When a neutral Ag antisite on the Sc site (AgSc) in ScAg2Sb [P4/mmm] (32-site supercell) is calculated with HSE06, the density of states within about 0.4 eV of the Fermi energy is 0.263 states/eV per atom.
When a neutral vacancy on the Ge sublattice (VGe) in Pt7Ge [Fm-3m] (32-site supercell) is calculated with LDA, the density of states within about 0.4 eV of the Fermi energy is 1.034 states/eV per atom.
We ran r2SCAN+SOC on a Ge substitutional on As (GeAs) (next to 6 Zr) in ordered Hf0.25Zr0.75Sb0.5As0.5 [P3m1] (1 in every 8 substituted) and found that its density of states within about 0.4 eV of the Fermi energy is 0.341 states/eV per atom.
We ran r2SCAN+rVV10 on WAs2 [C2/m] and found that its density of states within about 0.4 eV of the Fermi energy is 0.378 states/eV per atom.
We ran r2SCAN+SOC on Ta7GeCo4 [Imma] (dopants far apart) (remark: doubtful: the average over energy may be far from the value at the Fermi level itself, and can even change the other way) and found that its density of states within about 0.4 eV of the Fermi energy is 0.846 states/eV per atom.
We ran r2SCAN on Ti2MnSe6 [C2/m] and found that its density of states within about 0.4 eV of the Fermi energy is 0.294 states/eV per atom, its spin polarization ratio near the Fermi energy is 33.91 % and its maximum local spin moment is 3.311 μB.
We ran HSE06 on IrGe4 [C2/c] and found that its density of states within about 0.4 eV of the Fermi energy is 0.256 states/eV per atom.
When Sr4MoWO8 [Cmmm] is calculated with MS2, the density of states within about 0.4 eV of the Fermi energy is 0.267 states/eV per atom, the spin polarization ratio near the Fermi energy is -55.80 % and the maximum local spin moment is 1.784 μB.
When a Mg substitutional on Sc (MgSc) in ScCo3B2 [P6/mmm] (1 in every 6 substituted) is calculated with PBEsol, the density of states within about 0.4 eV of the Fermi energy is 0.621 states/eV per atom.
We ran optPBE-vdW on NbReS2Te2 [Imm2] and found that its density of states within about 0.4 eV of the Fermi energy is 0.540 states/eV per atom.
We ran r2SCAN on a neutral O interstitial in LiIrBi2O6 [R3] (30-atom cell) and found that its density of states within about 0.4 eV of the Fermi energy is 0.368 states/eV per atom.
We ran OFR2 on a neutral Sc antisite on the Pd site (ScPd) (next to 8 Pd and 4 Sc) in LaScPd6 [P4/mmm] (32-site supercell) and found that its density of states within about 0.4 eV of the Fermi energy is 0.239 states/eV per atom.
We ran GAM on a Br substitutional on S (BrS) in Sc2InS [R-3m] (1 in every 7 substituted) and found that its density of states within about 0.4 eV of the Fermi energy is 0.495 states/eV per atom.
We ran PBEsol on BaCo2P4 [I4/mmm] and found that its density of states within about 0.4 eV of the Fermi energy is 0.603 states/eV per atom.
When a neutral Nb vacancy (site 2 of 5) in TaNb5As3P3 [Imm2] (48-atom cell) is calculated with HSE06, the density of states within about 0.4 eV of the Fermi energy is 0.259 states/eV per atom.
When VSi2 [P3212] is calculated with r2SCAN+SOC, the density of states within about 0.4 eV of the Fermi energy is 0.441 states/eV per atom.
We ran HSE06 on a neutral vacancy on the N sublattice (VN) in Ba6AgN [R-3] (32-site supercell) and found that its density of states within about 0.4 eV of the Fermi energy is 0.921 states/eV per atom.
When the neutral Au self-interstitial (Au(i)) in Ba2Au3Zn4Ge [P-4m2] (30-site supercell) is calculated with r2SCAN+SOC, the density of states within about 0.4 eV of the Fermi energy is 0.397 states/eV per atom.
When In substituting for Zn in Zr2Cu2Zn [P4/mbm] (1 in 6) is calculated with r2SCAN, the density of states within about 0.4 eV of the Fermi energy is 0.789 states/eV per atom.
When a N substitutional on Se (NSe) (next to 2 Cu and 2 Ge) in orthorhombic Cu2GeSe3 (1 in every 15 substituted) is calculated with r2SCAN, the density of states within about 0.4 eV of the Fermi energy is 0.265 states/eV per atom.
We ran r2SCAN on a Cr substitutional on Mo (CrMo) (12-fold site) in Mo3B2 [P4/mbm] (1 in every 18 substituted) and found that its density of states within about 0.4 eV of the Fermi energy is 0.504 states/eV per atom.
We ran HSE06 on CrFe2GaC [P4/mmm] and found that its density of states within about 0.4 eV of the Fermi energy is 0.351 states/eV per atom, its spin polarization ratio near the Fermi energy is -18.83 % and its maximum local spin moment is 2.547 μB.
We ran PBEsol on a neutral vacancy on the Pd sublattice (VPd) (5-fold site) in La2Pd3Zn4Al [P-4m2] (30-site supercell) and found that its density of states within about 0.4 eV of the Fermi energy is 0.549 states/eV per atom.
We ran r2SCAN on CaPtSi [P213] and found that its density of states within about 0.4 eV of the Fermi energy is 0.246 states/eV per atom, its Voigt–Reuss–Hill shear modulus is 21.48 GPa, its Hill-averaged Young's modulus is 59.79 GPa, its C11 is 106.3 GPa, its C12 is 84.48 GPa and its C44 is 33.72 GPa.